amorphous SiO2 with 4.1 OH/nm², reaction OH* + OctSH → C8H17S* + H2O (OctSH = 1-octanethiol), 2.90 nm² of surface per supercell by r2SCAN+rVV10 (remark: one patch of a glass that a learned potential made; the slab has a lower form) -> transition-state Bader charge of the reacting Si atom 3.26 e, transition-state Bader charge of the reacting O atom -1.27 e, transition-state Bader charge of the reacting S atom -0.56 e, transition-state Bader charge of the reacting H atom 0.38 e